Calculated properties

mBEEF run on La2Cu4AlSn3 [P-4m2], neutral Al-on-La antisite, 30-atom cell finished: density of states within about 0.4 eV of the Fermi energy = 0.378 states/eV per atom
PBEsol run on Cu2FeGeSe4 [Fmm2, no. 42], zinc on the copper site (Zn(Cu)), sublattice concentration 1/8 finished: density of states within about 0.4 eV of the Fermi energy = 0.405 states/eV per atom, total spin magnetic moment of the cell = 0.000 Bohr magnetons, highest spin moment of any atom = 2.941 Bohr magnetons
r²SCAN-L run on NbSeSnTe3 [Pm, no. 6] finished: density of states within about 0.4 eV of the Fermi energy = 0.432 states/eV per atom
PBEsol run on Au12Ba [C2/m, no. 12], neutral helium interstitial (He(i)), 26-atom simulation cell finished: density of states within about 0.4 eV of the Fermi energy = 0.247 states/eV per atom
r²SCAN+SOC run on Ti2Ru3Ga [P-3m1] finished: density of states within about 0.4 eV of the Fermi energy = 0.546 states/eV per atom
r2SCAN run on Ca6Mg3Cu10Au2Ga9 [C2], middle pair finished: density of states within about 0.4 eV of the Fermi energy = 0.441 states/eV per atom, pair interaction energy E_int (negative values indicate attraction) = 0.018 eV
TASK run on TiNb3C2N2 [R3m] finished: density of states within about 0.4 eV of the Fermi energy = 0.289 states/eV per atom
vdW-DF-cx run on Al6Ta5 [Cmmm, no. 65] finished: density of states within about 0.4 eV of the Fermi energy = 0.510 states/eV per atom
r²SCAN+D3(BJ) run on 2H-NbS2 [P63/mmc, no. 194], rhodium on the niobium site (Rh(Nb)), sublattice concentration 1/8 finished: density of states within about 0.4 eV of the Fermi energy = 0.420 states/eV per atom
LDA (VWN) run on Cd2Li2Ti [P4/m, no. 83] finished: density of states within about 0.4 eV of the Fermi energy = 0.781 states/eV per atom, spin polarization near E_F = 24.85 %, highest spin moment of any atom = 1.457 Bohr magnetons
r2SCAN run on Ag2AlCuSe4 [I-4, no. 82] finished: density of states within about 0.4 eV of the Fermi energy = 0.621 states/eV per atom
r2SCAN run on Ba3Pt4Sn4 [I-42m, no. 121], lanthanum on the barium site (La(Ba)), sublattice concentration 1/9 finished: density of states within about 0.4 eV of the Fermi energy = 0.584 states/eV per atom